DFT results

Compound, Symmetry, Case, Method, Defect formation enthalpy ΔH_f [eV]
Hf₅TaC₂, "P3m1, trigonal", "neutral interstitial oxygen atom, vs. pure elements, 32 atoms/cell", PBEsol, -6.03